Calculated properties

Compound, Symmetry, Theory, Bulk elastic modulus [GPa]
monoclinic Pr2Ti3O9, C2, r2SCAN meta-GGA, 198
Ba2GeS4, Pnma, r2SCAN meta-GGA, 35